T-phase (P4mm) PbZr₀.₅Ti₀.₅O₃ (001) layer between two grounded Ni (001) contacts, 17 cation planes thick, ending in (Zr,Ti)O2, ordered alloy, fcc Ni strained to fit the film, abrupt single-domain model / r2SCAN+rVV10 (remark: not checked against measurements) / out-of-plane strain at the film centre with respect to bulk constrained to the same in-plane lattice: -1.1 % / bulk value of the average out-of-plane cation–anion polar shift: 0.42 Å
a shorted capacitor of polar (Pca21) Hf0.5Zr0.5O2 (001) between Ta-ended TaN(111) electrodes, 8 cation planes thick, ordered alloy, rock-salt TaN strained to fit the film, abrupt single-domain model, polarization counted from cubic fluorite, with 1/2 O removed and 1/2 N added for each outermost cation at its top interface, polarized toward the top interface / r2SCAN+rVV10 (remark: not checked against measurements; an electrode reconstructed) / out-of-plane strain at the film centre with respect to bulk constrained to the same in-plane lattice: 0.2 %
shorted Zn₀.₆₇Mg₀.₃₃O thin-film capacitor (wurtzite structure, (0001) orientation) with WN(0001) electrodes terminated by tungsten, 8 cation planes thick, ordered alloy with zigzag chains of the rarer cation, NiAs-type WN strained to fit the film, single domain / r2SCAN+rVV10 (remark: not checked against measurements; an interface reacted) / out-of-plane strain at the film centre with respect to bulk constrained to the same in-plane lattice: 0.2 %
a shorted capacitor of wurtzite ZnO (0001) between W(110) electrodes, 8 cation planes thick, bcc W strained to fit the film, single domain / r2SCAN+rVV10 (remark: not checked against measurements; an interface reacted) / out-of-plane strain at the film centre with respect to bulk constrained to the same in-plane lattice: 0.1 %